DFT results

formula	space group	method	result
NaPd4As3	Imm2	r2SCAN meta-GGA	Pd–As nearest-neighbor distance 2.44 Å; Na–Pd nearest-neighbor distance 3.05 Å
orthorhombic Ca₄Ni₄Si₃	Cmcm, orthorhombic	r2SCAN meta-GGA	number of 3d electrons per nickel atom in filled states 9.0; occupied Ni 3d band centre relative to E_F -2.00 eV; number of 3p electrons per silicon atom in filled states 3.7; occupied Si 3p band centre relative to E_F -2.81 eV
tetragonal BaCo₂P₄	I4/mmm, tetragonal	r2SCAN meta-GGA	total magnetic moment per atom 0.00 μ_B/atom
tetragonal La₂NTeF	I-4m2, tetragonal	r2SCAN meta-GGA	main component V_zz of the EFG tensor at La -15.0 ×10²¹ V/m²; EFG asymmetry parameter η at the La site 0.08; magnitude of the La quadrupole coupling constant 74.6 MHz; position of the highest-frequency peak in the lanthanum NQR spectrum 16.0 MHz; main component V_zz of the EFG tensor at N 0.25 ×10²¹ V/m²; EFG asymmetry parameter η at the N site 0.00
LiBaPuO5	C2/c	r2SCAN+U	total magnetic moment per atom 0.00 μ_B/atom
BiInSe2	R3m	r2SCAN+rVV10	ΔE(VB1–VB2) 1.62 eV
orthorhombic FeNbTe₂	Pmna, orthorhombic	r2SCAN+rVV10	magnitude of the Fe spin magnetic moment with spin-orbit coupling 2.52 Bohr magnetons; magnitude of the Nb spin magnetic moment with spin-orbit coupling 0.35 Bohr magnetons; total spin magnetization with SOC 2.10 μB per formula unit
Ba2ZnFe2F14	Pc	r2SCAN+U	number of 2p electrons per fluorine atom in filled states 5.6; barycentre of the filled part of the F 2p band referenced to the valence band edge E_v -2.45 eV
hexagonal SrAg₄In₆	P-6m2, hexagonal	r2SCAN meta-GGA	real part of the dielectric function at 633 nm -20; optical dielectric constant (imaginary part, 633 nm) 21
Mg2FeGa3	Cmcm	r2SCAN meta-GGA	main component V_zz of the EFG tensor at Mg -0.42 ×10²¹ V/m²; EFG asymmetry parameter η at the Mg site 0.80; magnitude of the Mg quadrupole coupling constant 2.01 MHz; position of the highest-frequency peak in the magnesium NQR spectrum 0.551 MHz; main component V_zz of the EFG tensor at Fe -1.26 ×10²¹ V/m²; EFG asymmetry parameter η at the Fe site 0.21
PbB2S4	P21/c	r2SCAN meta-GGA	main component V_zz of the EFG tensor at Pb 16.0 ×10²¹ V/m²; EFG asymmetry parameter η at the Pb site 0.38
triclinic PbCdGe₂Cl₈	P-1, triclinic	r2SCAN+rVV10	Ge–Cl nearest-neighbor distance 2.35 Å; Cd–Cl nearest-neighbor distance 2.56 Å; Pb–Cl nearest-neighbor distance 2.87 Å